{"formula": "LaY2AlO6", "sg": "P3m1", "xc": "HSEsol", "calculated band gap [eV]": 4.61}
{"formula": "In3GaN2As2", "sg": "P-4m2", "case": "+2% biaxial strain in the (100) plane", "xc": "DFT-r2SCAN", "calculated band gap [eV]": 0.00}
{"formula": "GeZr2SiO8", "sg": "Imm2", "xc": "r²SCANh", "calculated band gap [eV]": 3.51}
{"formula": "MgCdTi2O6", "sg": "R3", "case": "uniaxially strained by +2.4% along [1-100], zero transverse strain", "xc": "DFT-PBE", "calculated band gap [eV]": 3.09}
{"formula": "ScPb2SbO6", "sg": "P4/mmm", "case": "P4/mmm chemical order, 67% hetero-pairs", "xc": "DFT-PBEsol", "calculated band gap [eV]": 2.17}
{"formula": "Cs2YAgF6", "sg": "Fm-3m", "xc": "DFT-r2SCAN", "calculated band gap [eV]": 3.89}
{"formula": "W7Nb", "sg": "P-4m2", "case": "+1.6% [100] uniaxial strain", "xc": "DFT (LDA)", "calculated band gap [eV]": 0.00}
{"formula": "In3AlP2As2", "sg": "Cm", "case": "biaxially strained by +2% in the (001) plane, cell otherwise fixed", "xc": "HSE06@PBE", "calculated band gap [eV]": 1.03}
{"formula": "zincblende GaBi", "case": "-3% (110) biaxial strain", "xc": "DFT-r2SCAN", "calculated band gap [eV]": 0.00}
{"formula": "Pd4Au3Ag", "sg": "C2/m", "case": "+3% biaxial strain in the (100) plane", "xc": "DFT (LDA)", "calculated band gap [eV]": 0.00}
{"formula": "RuMo2Al", "sg": "Fm-3m", "case": "in the RuCo2Al lattice", "xc": "DFT (LDA)", "calculated band gap [eV]": 0.00}
{"formula": "Mg4GeSiO8", "sg": "P3m1", "case": "-0.8% [0001] uniaxial strain", "xc": "HSE06@PBE", "calculated band gap [eV]": 5.97}